formula, case, method, remark, "infrared intensity (per cell, field normal to the surface) [km/mol]"
OH-terminated amorphous SiO2 (4.1 OH nm⁻²), "band of the Si-O stretch of OH bonded to Si (mixed with the bend of OH bonded to Si; motion of the slab's own bonds; the higher in wavenumber of 2 such; one mode per cell) at the reacting site before the step O-H* + O-SiH3* → (O)2SiH2* + H2 (earlier: SiH3(NiPr2) binds at O-H and loses NiPr2 as HNiPr2), slab model with a cell area of 1.5 nm²", rev-vdW-DF2, "not checked against measurements; one small patch, and a learned potential made the glass", 8.4